First-principles data

| Compound | Symmetry | Case | Theory | Remark | Result |
|---|---|---|---|---|---|
| amorphous In-Ga-Zn-O (In:Ga:Zn = 1:3:6) | - | In atom (bonded to 5 O; 3.32 Å from the defect) at an O vacancy holding one H (charge +1; as H on metal; the missing O was bonded to 3 In and 1 Zn; nearest metals In at 2.2 Å, In at 2.5 Å, Zn at 2.5 Å, In at 2.5 Å and In at 3.0 Å) | HSE06 on r2SCAN geometries | such values missed their lab check, which had only other elements; a learned potential made the glass | ¹¹⁵In quadrupolar coupling constant C_Q -150 MHz |
| AlN | - | Li_Al-Ga_Al pair, charge 0, spin 1, about Cs symmetry, nucleus: Al with 4 N at 1.87 to 1.92 Å, 1.92 Å from the atom with the most spin | r2SCAN on HSE06 geometries | the isotropic part lacks core polarization | isotropic hyperfine parameter a for ²⁷Al -11.6 MHz; b(²⁷Al) = (A∥ − A_iso)/2 0.52 MHz |
| BN | F-43m | Be on B's site next to Be on B's site, in its lowest form at each charge | DD-r2SCAN | the pair may not be bound; not checked against measurements | relaxation volume (charge state -2, electron reservoir at the VBM) 5.8 Å3; relaxation volume at charge -2, Fermi level at the bottom of the conduction band 4.6 Å3; minimum dE_f/dε over defect orientations for biaxial tensile strain in the (001) plane, q = -2, EF at the VBM -243 meV/%; largest (most positive) strain derivative of the formation energy among defect orientations, (001) biaxial tension, charge state -2, Fermi level at the valence band maximum -219 meV/%; minimum ∂E_form/∂ε over orientations, uniaxial tension along [110] with lateral relaxation, charge state -2, Fermi level at Ev -123 meV/%; maximum strain derivative of the defect formation energy over orientations, uniaxial tension along [110], charge state -2, Fermi level at the VBM -103 meV/% |
| zircon (O₄SiZr) | - | Y_Zr-Al_Si pair, charge -1, spin 1/2, about Cs symmetry, nucleus: O with 1 Al at 1.80 Å, 1 Zr at 2.28 Å and 1 Y at 2.30 Å, with the most spin | HSE06 | - | smallest-magnitude principal value of the ¹⁷O hyperfine tensor 82.5 MHz; ¹⁷O A-tensor eigenvalue of intermediate magnitude 85.4 MHz; ¹⁷O principal hyperfine coupling constant (largest in magnitude) -299 MHz; A_iso^core(¹⁷O) 107 MHz |
| amorphous oxide of In and Ga in the atomic ratio 1:2 | - | O atom (bonded to 3 In and 1 Ga; 3.84 Å from the defect) at an O vacancy (charge +2; the missing O was bonded to 1 In and 2 Ga; nearest metals Ga at 1.8 Å, In at 2.1 Å, Ga at 2.6 Å, Ga at 3.2 Å and In at 3.3 Å) | r2SCAN | such values missed their lab check; a learned potential made the glass; includes a lasting rearrangement of the glass | ¹⁷O QCC (C_Q) 2.83 MHz; quadrupolar asymmetry 0.68 |
| non-crystalline MgSiO₃ | - | reaction Si-O + H2 → Si-H + H-O of one molecule with one Si-O bond, one representative site: d(Si–O) = 1.73 Å, attacked Si neighbors 4 O, leaving O neighbors 2 Si + 1 Mg, ∠Si–O–X = 94°, 158° from this bond | PBE0-D3(BJ) on r2SCAN+rVV10 geometries | a learned potential made the glass | computed HOMO–LUMO gap at Γ of the initial molecule-free cell 6.20 eV; computed cell bandgap at the Γ point with the molecule adjacent, prior to reaction 6.28 eV; computed Γ-point electronic gap of the cell in the reaction's final state 6.34 eV |
| Si2N2O | Cmc21 | F on O's site next to O on N's site, charge +1, spin 1/2, about C1 symmetry, nucleus: F with 1 Si at 1.66 Å, part of the defect, 2.15 Å from the atom with the most spin | PBEsol on HSE06 geometries | this charge is never the stable one | site spin magnetisation (Voronoi-cell integration) 0.124 electrons |
| β-CSi | - | Cu_C, q = +2, S = 1/2, n_def = 1 × 10²⁰ cm⁻³, no scattering by free electrons or holes | HSE06 (partly with r2SCAN force constants) + T-matrix and Boltzmann transport | the same calculation in r2SCAN missed its lab check on dopants that give free carriers; the defect's scattering is probably a little low; leaves out scattering by the defect's spin or reorientation; rough, as its electronic state depends on the k-points | average inverse phonon lifetime due to defects at 2 THz 8.7 ns⁻¹; average inverse phonon lifetime due to defects at 3 THz 51 ns⁻¹; average inverse phonon lifetime due to defects at 4 THz 130 ns⁻¹; average inverse phonon lifetime due to defects at 6 THz 190 ns⁻¹; average inverse phonon lifetime due to defects at 8 THz 170 ns⁻¹; average inverse phonon lifetime due to defects at 12 THz 150 ns⁻¹ |
| IrO2 | P42/mnm | Zn migration by the vacancy mechanism, on Ir's site, paired with a vacancy of Ir, rich limits set by the pure elements or spontaneous vacancies, ignoring other compounds | RPBE on r2SCAN geometries | the same calculation in r2SCAN missed its lab check; a structure wasn't relaxed in its final electronic state; diffusion in real samples may be far faster | Ir-rich activation energy for diffusion via equilibrium vacancies 5.88 eV; O-rich activation energy for diffusion via equilibrium vacancies 4.05 eV |
| loss of one H atom from adsorbed CH₃CH₂I to the Ir(111) surface, leaving CH₃CHI* and H*, at an iodine precoverage of 4.8 atoms per nm² | - | in-plane cell area 1.03 nm² | RPBE//rev-vdW-DF2 | - | saddle-point energy with respect to the gaseous reactant 1.98 eV; ΔETS relative to the clean surface (gas-phase reference for both) 1.15 eV |
| alpha-NbO2 | I41/a | interstitial Cl | r2SCAN | this charge state isn't settled | nearest-neighbour distance dNN of Cl (neighbour: Nb), charge +3 2.38 angstrom; nearest-neighbour distance dNN of Cl (neighbour: Nb), charge +1 2.39 angstrom; nearest-neighbour distance dNN of Cl (neighbour: O), charge -1 2.38 angstrom |
| F⁻-induced scission of the Sn–O bond of SnF₃-OSi(OH)₃ (a model cluster for Sn silicate) in water | - | explicit solvation by 3 further H2O, 1 mol dm⁻³ etchant, mechanism in which the metal first coordinates the new ligand | PBE0-D3(BJ)/SMD//B3LYP-D4 | this method missed its lab check; no saddle was found, so a constrained structure stands in for it; includes the metal's uptake of water; the metal may hold too few waters; forms with a further bridge, which can be much lower, were left out | free energy of the third transition state (Sn-O bond breaking) with respect to the isolated reactants at 25 °C -94.1 kJ/mol |
| cubic V | Im3̄m | F–vacancy complex, F coordinated by 5 V, vacancy formation energy included, F referenced to gas-phase F₂ | RPBE on rescaled r2SCAN geometries | not checked against measurements; run without spin, though r2SCAN would give the crystal moments | dissolution energy neglecting zero-point vibrations -0.61 eV; energy of dissolution (r2SCAN ZPVE included) -0.58 eV |
| a rearranged form of bare C54-TiSi2(001), after adsorbing 15.3 Br per nm² | - | 1.57 nm² cell | r2SCAN+rVV10 | a lower structure may exist; a rebuilt layer, which a real surface needn't reach; from a provisional projection; r2SCAN+rVV10's magnetism here may be an artefact | average ICOHP of uncleaved titanium–silicon back bonds before the surface is modified (raised surface Ti with 4 added Br attached) -2.03 eV; average ICOHP of the intact Ti–Si back bonds after modification for a lifted surface Ti atom bonded to 4 added Br -1.37 eV |
| amorphous In-Ga-Zn-O (In:Ga:Zn = 3:2:1) | - | O atom (bonded to 1 In and 2 Ga; 3.03 Å from the defect) at an O vacancy (charge +2; the missing O was bonded to 1 In and 2 Ga; nearest metals In at 1.9 Å, Ga at 2.2 Å, Ga at 2.7 Å, Ga at 3.4 Å and Ga at 3.5 Å) | LAK on r2SCAN geometries | such values missed their lab check; a learned potential made the glass; includes a lasting rearrangement of the glass | ¹⁷O QCC (C_Q) 3.83 MHz |
| hydroxylated (101) surface of α-cristobalite SiO₂, 4.9 OH nm⁻², all single silanols | - | reaction O-ZnCl* + H → O-Zn* + HCl (ligand's removal by a hydrogen atom; following O-H* + ZnCl2 → O-ZnCl* + HCl; the grafted Zn is bonded to one O and one OH of the surface), A = 1.63 nm² per surface cell | HSE06-D3(BJ)//r2SCAN+rVV10 | not checked against measurements | adsorption energy of the reactant before it reacts (negative values mean binding) -0.01 eV; energy change on going from the separated reactants to the separated products 0.35 eV; pre-desorption reaction energy, from separated reactants to adsorbed products -0.22 eV; energy needed to release the adsorbed product into the gas phase 0.56 eV |
| gaseous Ru(O)H2 | - | name: dihydridooxoruthenium | G0W0@ωB97X-D3(BJ)//ωB97X-D3(BJ) | not checked against measurements | ionization energy of occupied level 1, counted from the highest, degenerate levels grouped 9.2 eV; ionization energy of occupied level 2, counted from the highest, degenerate levels grouped 9.6 eV; ionization energy of occupied level 3, counted from the highest, degenerate levels grouped 10.5 eV; ionization energy of occupied level 4, counted from the highest, degenerate levels grouped 11.6 eV; ionization energy of occupied level 5, counted from the highest, degenerate levels grouped 11.9 eV; ionization energy of occupied level 6, counted from the highest, degenerate levels grouped 12.0 eV |
| Si-for-C substitution in the near-interface region of the SiO₂/4H-SiC(11̄00) stack | - | 0.2 Å into the amorphous SiO2 from interface 2, at a site bonded to 1 O + 3 Si, Fermi level at the VBM of 4H-SiC, against Si and graphite | HSE06 | one site in one model; its depth differs with its charge; not checked against measurements | formation energy, charge state +1 -0.40 eV |
| TS3 (Ge(OH)-OGeOH + HF, Ge–O cleavage path, GeO cluster model, aq.) | - | 3 further explicit waters, etchant at 1 mol/L, associative path; at this point: H transfer | ωB97M-V/SMD//B3LYP-D4 | - | Wiberg bond order (WBO) of the germanium–oxygen bond to the leaving group 0.60; central Ge atomic charge (IAO) 0.88 e; charge of the departing O atom in the intrinsic atomic orbital basis -0.83 e |
| β-N₄Si₃ | - | Ti_Si-B_Si pair, charge -1, atom: B with 4 N at 1.56 to 1.67 Å, part of the defect | PBEsol ΔSCF on r2SCAN geometries | such values missed their lab check, which had only other elements | B 1s core-level binding energy shift relative to substitutional B on the Si site in charge state -1 -0.02 eV |
| amorphous InGaZnO₄ surface at a coverage of 6.9 OH per nm² | - | N atom (in C6H16HfN2; bonded to 2 C and Hf, and to Ga of the surface) of the adsorbed product of the step O-H* + O-Hf(NEtMe)3* → (O)2Hf(NEtMe)2* + HNEtMe (earlier: Hf(NEtMe)4 binds at O-H and loses NEtMe as HNEtMe), adsorbate coverage of 0.86 per nm² | r2SCAN+rVV10 | one small patch, and a learned potential made the glass; the surface is metastable, as it has a lower form; the product may have lower forms | r(N-C) 1.48 angstrom; r(N-Hf) 2.35 angstrom; N(adsorbate)-Ga(surface) bond distance 1.92 angstrom; vertical offset Δz from the highest non-H atom of the pre-adsorption surface 0.3 angstrom |
| amorphous oxide of In and Zn in the atomic ratio 1:5 | - | O atom (bonded to 4 Zn at 1.91 to 2.03 Å), defect-free, melt-quenched sample 4 | HSE06 on r2SCAN geometries | such values missed their lab check; a learned potential made the glass | ¹⁷O QCC (C_Q) 2.76 MHz |
| tetragonal AlGaSb₂ | P4̄m2 | Ruᵢ, alloy with an ordered atomic arrangement | r2SCAN+rVV10 with HSE06 band edges | a lower state may be missing; spin-orbit coupling matters here, and is left out; less sure for a partly filled d or f shell; a charge may not be stable | transition level ε(2+/1+) measured from the VBM 0.03 eV; transition level ε(2+/1+) measured down from the CBM 1.06 eV; transition level ε(1+/0) measured from the VBM 0.23 eV; donor ionization energy (1+/0) 0.87 eV |
| alpha-Al₂O₃ | - | Ir_Al, charge +2, spin 1, about C1 symmetry, nucleus: Ir with 6 O at 1.87 to 1.98 Å, part of the defect and with the most spin | DD-PBE0 on HSE06 geometries | transition-metal guests' couplings missed their lab check; much of the isotropic part may be the PAW potential's error; the PAW potential made test molecules' isotropic parts too large; the orbital term is left out, and may be large; the isotropic part lacks core polarization | isotropic hyperfine constant a_iso of iridium-193 -92.3 MHz |
| metathesis reaction SnHCl + BH₃ → SnH₂ + BH₂Cl in the gas phase | - | - | ωB97M-V//ωB97X-D3(BJ) | not checked against measurements | heat of reaction ΔH at 298 K 34.6 kJ/mol; Gibbs free energy of the products relative to the reactants at 100 °C and 1 bar 33.9 kJ/mol; Gibbs free energy of the products relative to the reactants at 200 °C and 1 bar 33.8 kJ/mol; Gibbs free energy of the products relative to the reactants at 300 °C and 1 bar 33.6 kJ/mol; Gibbs free energy of the products relative to the reactants at 400 °C and 1 bar 33.5 kJ/mol |
| Os | P63/mmc | free-standing 1.08 nm thick (0001) film, 5 atomic layers, with 7.7 O atoms/nm² adsorbed in an ordered layer on the top face | PBEsol on rescaled r2SCAN geometries | - | N(EF) per atom of the conductor 0.758 states/(eV atom) |
| amorphous In-Ga-Zn-O (In:Ga:Zn = 2:1:2) | - | In atom (bonded to 6 O; 2.67 Å from the defect) at interstitial H (charge +1; as a hydroxyl; nearest metals In at 2.6 Å, Zn at 2.7 Å, In at 2.7 Å, Ga at 2.7 Å and In at 3.0 Å) | LAK on r2SCAN geometries | such values missed their lab check, which had only other elements; a learned potential made the glass | ¹¹⁵In quadrupolar coupling constant C_Q -100 MHz |
| MnP-type NiSi with Ru substituted on Ni sites at the (011) twin boundary | - | one solute per 0.66 nm² of GB, occupying the most loosely packed Ni site | r2SCAN | not checked against measurements | ΔE_seg from a substitutional site in bulk NiSi (negative = attractive) -0.04 eV |
| polar orthorhombic HfO₂ | Pca2₁ | Rh_Hf | HSE06 | less sure for a partly filled d or f shell; the carriers may be the host's own; a charge may not be stable; the host's gap may be too narrow | transition level ε(3+/1+) measured from the VBM 0.76 eV; transition level ε(3+/1+) measured down from the CBM 5.33 eV |
| a bilayer of SnSSe (S-Sn-Se from the bottom) on ZrS2 in AbC AbC stacking | - | sites lettered from the bottom, anions in capitals, strained to a common lattice | LDA | not checked against measurements | Ev vs. top-surface vacuum level -5.985 eV; conduction band minimum relative to the top vacuum level -5.415 eV |
| amorphous oxide of Ga and Zn in the atomic ratio 2:1 | - | Ga atom (bonded to 5 O; to 4 O without the defect; 3.70 Å from the defect) at interstitial H (charge -1; as H on metal; nearest metals Ga at 1.6 Å, Zn at 1.8 Å, Ga at 3.0 Å, Ga at 3.1 Å and Ga at 3.2 Å) | LAK on r2SCAN geometries | such values missed their lab check; a learned potential made the glass; usually not the lowest form at this charge; includes a lasting rearrangement of the glass | ⁷¹Ga quadrupolar coupling constant C_Q 15.0 MHz |
| reaction Si₂H₆* + Br* → SiH₃SiH₂* + HBr* on Si-terminated tetragonal MoSi₂(112) precovered with 6.5 Br per nm² | - | in-plane cell area 1.24 nm² | r2SCAN+rVV10//rev-vdW-DF2 | the same calculation in rev-vdW-DF2 missed its lab check on clean surfaces' barriers; the surface itself rearranges; the layer has a lower arrangement that the search missed; the barrier may be too high, as the path starts above the reactants' lowest state; the layer rearranges into a higher form than its reference, and a lower one may exist | activation energy relative to the separately adsorbed reactants 2.11 eV |